Computed values

Cr2ZnC [P63/mmc] / r2SCAN / resistivity × MFP, worst axis: 82.4 ×10⁻¹⁶ Ω m²
Sr8IrPd2 [C2/m] / r²SCAN+rVV10 / resistivity × MFP, worst axis: 62.8 ×10⁻¹⁶ Ω m²
EuMg3Ge3 [Cmcm] / r2SCAN / resistivity × MFP, worst axis: 357 ×10⁻¹⁶ Ω m²
Co5Ge7 [I4mm] / r2SCAN / resistivity × MFP, worst axis: 47.4 ×10⁻¹⁶ Ω m²
Ba4Al3Ge [Pmm2] / r2SCAN / resistivity × MFP, worst axis: 199 ×10⁻¹⁶ Ω m²
NbZn4 [Imma] / r2SCAN / resistivity × MFP, worst axis: 28.1 ×10⁻¹⁶ Ω m²
AgZn [Cm] / r2SCAN / resistivity × MFP, worst axis: 13.1 ×10⁻¹⁶ Ω m²
Mg3Pd2Hg3 [P-62m] / r2SCAN / resistivity × MFP, worst axis: 17.0 ×10⁻¹⁶ Ω m²